Calculated properties

DFT-r2SCAN gives Ca4LaO(BO3)3 (Cm) a stiffness matrix element C$_{46}$ of 6.3 GPa. DFT-r2SCAN gives SrZrSi$_{3}$O$_{9}$ (P$\bar{6}$c2) a stiffness matrix element C$_{11}$ of 171 GPa, a stiffness matrix element C$_{12}$ of 66.9 GPa, a stiffness matrix element C$_{13}$ of 83.8 GPa, a stiffness matrix element C$_{33}$ of 206 GPa and a stiffness matrix element C$_{44}$ of 51.1 GPa. DFT-r2SCAN predicts that Sr$_{3}$Ga$_{3}$SbSi$_{2}$O$_{14}$ (P321) has a stiffness matrix element C$_{11}$ of 163 GPa, a stiffness matrix element C$_{12}$ of 75.3 GPa, a stiffness matrix element C$_{13}$ of 80.5 GPa, a stiffness matrix element C$_{33}$ of 210 GPa, a stiffness matrix element C$_{44}$ of 55.6 GPa and a stiffness matrix element C$_{14}$ of -4.3 GPa. DFT-r2SCAN gives CuCdGaS$_{3}$ (Cm) a stiffness matrix element C$_{44}$ of 35.1 GPa, a stiffness matrix element C$_{55}$ of 31.4 GPa, a stiffness matrix element C$_{66}$ of 18.4 GPa, a stiffness matrix element C$_{15}$ of -3.4 GPa, a stiffness matrix element C$_{25}$ of -9.0 GPa and a stiffness matrix element C$_{35}$ of 14.1 GPa.